DFT results

β-Li$_3$N (P6$_3$/mmc, No. 194), non-spin-polarized by r2SCAN+rVV10 → heat of formation -0.5 eV atom⁻¹; vs lab value: Li3N (P6/mmm): formation enthalpy -164 kJ/mol
Pt$_2$O$_3$F$_2$ (C2/c, No. 15) by r2SCAN meta-GGA → heat of formation -0.8 eV atom⁻¹
BaGa$_2$SiTe$_6$ (I222, No. 23) by r2SCAN+rVV10 → heat of formation -0.6 eV atom⁻¹
ordered Ba$_{0.5}$Sr$_{0.5}$TiO$_3$ (R3m, No. 160) by r2SCAN meta-GGA → heat of formation -3.4 eV atom⁻¹